Calculated properties

1. barium gold zinc germanide BaAuZn2Ge [No. 107], Cd_{Au} defect, 1 in 5: BEEF-vdW substitution energy 0.76 eV
2. hafnium zirconium tungsten carbide Hf2Zr2WC5 [No. 160], Na_{Hf} defect (site 2 of 2), 1 in 6: optB88-vdW (remark: doubtful: it includes the strain energy of another functional's geometry) substitution energy 6.94 eV
3. PbKF2Br [C2/c, monoclinic], Rb dopant on a K site, substituted fraction x = 1/6: AM05 (remark: doubtful: it includes the strain energy of another functional's geometry) substitution energy 0.09 eV
4. Cs2AgAuCl6 [I4/mmm], Te substituting for Cl (next to 1 Ag), 1 in 24: r2SCAN+D3(BJ) (remark: doubtful) substitution energy 3.01 eV
5. SrCuGe [P4/nmm], Li substituting for Cu, 1 in 8: DFT-PBEsol substitution energy -0.24 eV
6. intermetallic MgPtAgGa [No. 216], In_{Mg} defect, 1 in 8: r2SCAN+SOC (remark: doubtful: it includes the strain energy of another functional's geometry) substitution energy 0.95 eV
7. KBrF6 [R-3m], Rb substituting for K, 1 in 8: DFT-PBEsol substitution energy -0.09 eV
8. intermetallic MgIn9Ga2 [No. 123], Zn_{Ga} defect, 1 in 4: SOGGA (remark: doubtful: it includes the strain energy of another functional's geometry) substitution energy 0.30 eV
9. rubidium copper oxide RbCuO [No. 139], Cd_{Cu} defect, 1 in 12: BEEF-vdW (remark: doubtful: it includes the strain energy of another functional's geometry) substitution energy 1.06 eV
10. magnesium cadmium zinc telluride MgCd4Zn2Te7 [No. 44], Al_{Zn} defect (site 1 of 2), 1 in 4: DFT (LDA) (remark: doubtful: it includes the strain energy of another functional's geometry) substitution energy 0.92 eV
11. Ca3SiO [No. 74], C_{O} defect, 1 in 6: DFT (r2SCAN) substitution energy 8.28 eV
12. Ge6S3SeTe2 [P1], As substituting for Te (site 1 of 2), 1 in 4: AM05 (remark: doubtful: it includes the strain energy of another functional's geometry) substitution energy 0.30 eV